Sc3In2Te6 (C2/m)
functional: r2SCAN
magnetic moment per atom: 0.0 μB per atom

Cu2HgSnSe3S (Cm)
functional: r2SCAN
magnetic moment per atom: 0.0 μB per atom

Pd4C (palladium carbide) (Pm-3m)
functional: r2SCAN
magnetic moment per atom: 0.0 μB per atom

Bi8NiSi7O28 (P1)
functional: r2SCAN
magnetic moment per atom: 0.0 μB per atom

Ni7B3 (nickel boride) (P63mc)
functional: r2SCAN
magnetic moment per atom: 0.0 μB per atom

Cu2InSe2S (C2/m)
functional: HSE06
magnetic moment per atom: 0.0 μB per atom

CdTi3N2 (cadmium titanium nitride) (P63/mmc)
functional: r2SCAN
magnetic moment per atom: 0.0 μB per atom

Zr-Cu-Cd compound ZrCu8Cd3 (R3m)
functional: r2SCAN
magnetic moment per atom: 0.0 μB per atom

LiAg3Pt2O6 (lithium silver platinum oxide) (C2/m)
functional: HSE06
magnetic moment per atom: 0.0 μB per atom

Fe2VSe3 (iron vanadium selenide) (P21/c)
functional: HSE06
magnetic moment per atom: 0.0 μB per atom

Pd3S (palladium sulfide) (Cmcm)
functional: r2SCAN
magnetic moment per atom: 0.0 μB per atom

RbCOF3 (P21/c)
functional: r²SCAN+rVV10
magnetic moment per atom: 0.0 μB per atom

MgFe2Se4 (magnesium iron selenide) (P-1)
functional: r2SCAN
magnetic moment per atom: 0.0 μB per atom

Na3Mn(CO3)(PO4) (P21/m)
functional: r²SCAN+U+rVV10
magnetic moment per atom: 0.0 μB per atom

LaZn3As3 (Pnma)
functional: r2SCAN
magnetic moment per atom: 0.0 μB per atom

Pa-Ti-Tc compound PaTiTc2 (Fm-3m)
functional: r2SCAN
magnetic moment per atom: 0.0 μB per atom